When tetragonal MoCo3Al2 (P4/mmm) is calculated with HSE, the density of states within about 0.2 eV of the Fermi energy is 0.180 states/eV per atom.
When the (110) surface of W (Pm-3n) (8.0 Å film) is calculated with r²SCAN, the density of states within about 0.2 eV of the Fermi energy is 0.996 states/eV per atom.
When the tetragonal Sc5MnCu4(110) surface (P4/mmm) (9.0 Å film) is calculated with HISS, the density of states within about 0.2 eV of the Fermi energy is 0.573 states/eV per atom, the spin polarisation near the Fermi level is 2.43 % and the maximum atom-resolved spin moment is 4.277 μ_B.
When the (010) surface of AlCu (P21/m) (11.9 Å film) is calculated with r²SCAN, the density of states within about 0.2 eV of the Fermi energy is 0.289 states/eV per atom.
When the hexagonal CaBSi(11-20) surface (P-6m2) (10.6 Å film) is calculated with r²SCAN, the density of states within about 0.2 eV of the Fermi energy is 0.384 states/eV per atom.
We ran optB88-vdW on the orthorhombic AgAl3(010) surface (Pmmn) (8.0 Å film) (remark: doubtful) and found that its density of states within about 0.2 eV of the Fermi energy is 0.340 states/eV per atom.
We ran r2SCAN+D3(BJ)+SOC on the tetragonal IrRh4Al5(110) surface (P4/mmm) (8.4 Å film) and found that its density of states within about 0.2 eV of the Fermi energy is 0.373 states/eV per atom.
We ran r²SCAN on the (110) surface of VRuRhZn (F-43m) (4.2 Å film) (remark: doubtful) and found that its density of states within about 0.2 eV of the Fermi energy is 0.640 states/eV per atom.
We ran BLYP on the cubic RhCo3(311) surface (Pm-3m) (4.3 Å film) and found that its density of states within about 0.2 eV of the Fermi energy is 1.266 states/eV per atom, its spin polarisation near the Fermi level is -63.63 % and its maximum atom-resolved spin moment is 1.927 μ_B.
We ran r²SCAN on the (0001) surface of Mg3YSc3 (P63/m) (5.2 Å film) and found that its density of states within about 0.2 eV of the Fermi energy is 1.911 states/eV per atom.
When tetragonal LaZnRhGe2 (I-4m2) is calculated with HSE, the density of states within about 0.2 eV of the Fermi energy is 0.375 states/eV per atom.
We ran HSE on the tetragonal Ti2Ga3(110) surface (P4/m) (13.2 Å film) and found that its density of states within about 0.2 eV of the Fermi energy is 0.481 states/eV per atom.
We ran GGA-PBEsol on the tetragonal Fe4Co3Pd(100) surface (I4/mmm) (5.8 Å film) and found that its density of states within about 0.2 eV of the Fermi energy is 0.922 states/eV per atom, its spin polarisation near the Fermi level is -70.62 % and its maximum atom-resolved spin moment is 2.989 μ_B.
We ran HSE on the orthorhombic V2WSi6(001) surface (C222) (19.1 Å film) and found that its density of states within about 0.2 eV of the Fermi energy is 0.398 states/eV per atom.
When a thin film exposing the (110) face of IrCu (about 8 Å thick ({110} on the underlying tetragonal axes)) is calculated with GGA-PBEsol, the density of states within about 0.2 eV of the Fermi energy is 1.107 states/eV per atom.
We ran GGA-PBEsol on monoclinic Y2PdGe (P2_1/m) and found that its density of states within about 0.2 eV of the Fermi energy is 0.430 states/eV per atom, its polycrystalline shear modulus in the Voigt-Reuss-Hill approximation is 42.35 GPa, its E_VRH is 109.5 GPa, its Poisson's ratio (Hill) is 0.293, its isotropic aggregate VP is 4.659 km/s and its polycrystalline transverse sound velocity is 2.522 km/s.